First-principles data

| Compound | Space group | System | Method | Remark | Result |
|---|---|---|---|---|---|
| SnTiBa2O6 | Fm-3m, No. 225 | - | PBEsol | - | volume 13.3 Å³/atom |
| Ta2W3C5 | P-6m2 | neutral W-on-Ta antisite, 40-atom cell | r2SCAN | - | mean outward shift of the defect site's first shell of neighbours -0.029 Å; largest shift of a host atom 0.035 Å |
| Al3Ni2Ti | P4/mmm, No. 123 | Mo replacing Ti, sublattice concentration 1/4 | PBEsol | - | lattice constant a 2.819 Å; lattice constant c 9.776 Å; mean distance from the doped site to its 12 nearest neighbours 2.800 Å; change in volume per atom -0.795 % |
| CdMgSi2P4 | I-4, No. 82 | Ge replacing Si (site 1 of 2), sublattice concentration 1/8 | HSE06 | doubtful: it includes the strain energy of another functional's geometry | substitution energy 0.47 eV |
| Si4C(11-20) slab | R-3m, No. 166 | 3.5 Å thick film | AM05 | doubtful: it includes the strain energy of another functional's geometry | surface energy 0.87 J/m2 |
| NbRhAu | I4mm | (110) surface, 9.5 Å film | HISS | - | density of states within about 0.2 eV of the Fermi level 0.358 states/eV per atom |
| RhNb | - | (001) film, film thickness ~11 Å | HISS | - | work function 4.35 eV |
| FeNaCs2H6(11-20) slab | P-3m1, No. 164 | 9.2 Å thick film | HSEsol | doubtful: this k-mesh is coarse for a metal | electron affinity 1.58 eV |
| ScGeTe3 | P2_1/m, No. 11 | sheet, 2-layer stack | TM | - | density of states within about 0.2 eV of the Fermi level 0.389 states/eV per atom |
| Zn4Cd3S7 | Cm, No. 8 | neutral Zn vacancy (site 4 of 4), 28-atom cell, chemical potentials of the pure elements | r²SCAN+D3(BJ)-ATM | - | formation energy 4.67 eV |
| Bi2Sb2S3Se3 | Pmc2_1, No. 26 | sheet, 2-layer stack | rVV10 | doubtful | electron affinity 4.75 eV |
| SrMg2Y | P4/mmm | (110) surface, 13.9 Å film | r²SCAN+SOC | - | surface energy 0.75 J/m2 |
| NiB4(11-20) slab | R-3m, No. 166 | 7.2 Å thick film | HSE06 | - | calculated band gap 0.00 eV |
| MoP | P3m1, No. 156 | Re replacing Mo, sublattice concentration 1/18 | HSE06 | - | density of states within about 0.4 eV of the Fermi level 0.300 states/eV per atom |
| CoTaSi | Pnma, No. 62 | neutral Co on the Si site, 24-atom cell, chemical potentials of the pure elements | r2SCAN | - | formation energy 2.61 eV |
| Ga8Se3S5 | P1, No. 1 | Cl replacing Se (site 1 of 3), sublattice concentration 1/6 | MS0 | doubtful: it includes the strain energy of another functional's geometry | substitution energy 0.94 eV |